Simulation summary

Hf2Nb2VC5 [R-3m], neutral Hf vacancy, 40-atom cell, from the pure elements by mBEEF (remark: doubtful: it includes the strain energy of another functional's geometry) -> energy of formation 7.74 eV
Ba6PtAu2P [R3], neutral Au vacancy (site 2 of 2), 40-atom cell by rev-vdW-DF2 -> density of states N(E) averaged over approximately E$_F$ ± 0.4 eV 0.748 states/eV per atom